First-principles data

When O interstitial defect in amorphous InGaZnO4, cooling rate = 3 K/ps (at a site where it rests at charge 0 as a peroxide ion, with O bonded to Ga at 2.04 Å, Zn at 2.13 Å, In at 2.27 Å, and O bonded to In at 2.16 Å, In at 2.20 Å) is calculated with DD-PBE0 (remark: a learned potential made the glass; not checked against measurements, and a related check on crystals missed; one site in one model; includes a lasting rearrangement of the glass), the (2-/0) thermodynamic transition level below the conduction band edge is 1.14 eV and the (2-/0) thermodynamic transition level above the valence band edge is 2.28 eV.
When the O-site F dopant in amorphous InGaZnO (In/Ga/Zn = 2/1/1) (O site, d(O–Zn) = 1.91, 1.95 Å and d(O–In) = 2.13, 2.14 Å in the pristine structure) is calculated with HSE06 (remark: a learned potential made the glass; not checked against measurements; one site in one model; may include the glass's own relaxation; includes a lasting rearrangement of the glass), the (1-/1+) thermodynamic transition level below the conduction band edge is -0.56 eV.
When N on O's site in amorphous In-Ga-Zn oxide (In:Ga:Zn = 2:3:1) (at an O site originally bonded to Ga at 1.83 Å, Ga at 1.87 Å, In at 2.16 Å) is calculated with HSE06 (remark: a learned potential made the glass; not checked against measurements, and a related check on crystals missed; the RPA puts such levels lower in energy; one site in one model), the (1-/1+) thermodynamic transition level below the conduction band edge is 1.14 eV.
When the O-site N dopant in amorphous InGaZnO (In/Ga/Zn = 3/2/1) (O site, originally CN = 3 with r(O–In) = 2.08, 2.13, 2.27 Å) is calculated with HSE06 (remark: a learned potential made the glass; not checked against measurements, and a related check on crystals missed; the RPA puts such levels lower in energy; one site in one model), the (1-/1+) thermodynamic transition level below the conduction band edge is 0.75 eV.
We ran HSE06 (relaxed in HSE06) on an interstitial O2 molecule in 1:4:1 amorphous In-Ga-Zn oxide (ratio In:Ga:Zn) (void-adjacent site where it sits as triplet O2 in charge state 0, one O not bonded to any metal, the other bonded to In at 2.62 Å) (remark: a learned potential made the glass; not checked against measurements, and a related check on crystals missed; one site in one model) and found that its (2-/1-) thermodynamic transition level below the conduction band edge is 0.87 eV.
When N on O's site in amorphous In-Ga-Zn oxide (In:Ga:Zn = 4:1:1) (at an O site originally bonded to Zn at 2.02 Å, In at 2.16 Å, In at 2.16 Å, In at 2.39 Å) is calculated with HSE06 (remark: a learned potential made the glass; not checked against measurements, and a related check on crystals missed; the RPA puts such levels lower in energy; one site in one model), the (1-/1+) thermodynamic transition level below the conduction band edge is 0.67 eV.